Calculated properties

GGA-PBEsol gives the (110) NbAlC surface (P4/nmm) (6.6 Å slab) a work function of 3.8 eV.

r2SCAN meta-GGA gives a neutral Pd-on-Fe antisite defect in FePtPd2 (P4/mmm) (32-atom supercell, referenced to the pure elements) a formation energy of 0.5 eV.